First-principles data

With r²SCAN+rVV10, we obtain for La4SiTeS2 (space group P2/m) a states at Fermi level with spin-orbit coupling of 0.38 per eV per atom. With r2SCAN, we obtain for K3LiP2O7 (space group C2221) a shear modulus of 25.2 GPa, a Young's modulus of 63.4 GPa, a Poisson ratio of 0.26, a density of 2.64 g/cm³, a hydrostatic bulk modulus of 43.8 GPa and a universal anisotropy index of 0.11. Calculations on Fr2UCl6 (space group P-3m1) with r²SCAN+U yield an energy above hull of 0.0 meV/atom and a density of 4.77 g/cm³. Calculations on Y4Ni3Ru (space group P4/mmm) with r2SCAN yield a nearest neighbours (Y–Ni) of 2.91 Å and a nearest neighbours (Y–Ru) of 2.92 Å.